First-principles data

Formula	Symmetry	Method	Result
RuTiBa2O6	P4/mmm	SevenNet-l3i5 (machine-learned potential)	G_VRH 82.24 GPa; Hill-averaged Young's modulus 209.9 GPa; elastic tensor component C11 252.3 GPa; elastic tensor component C12 114.5 GPa; elastic tensor component C13 103.4 GPa; elastic tensor component C33 259.0 GPa
CdSeMoO6	P-42_1m	rev-vdW-DF2	calculated band gap 2.92 eV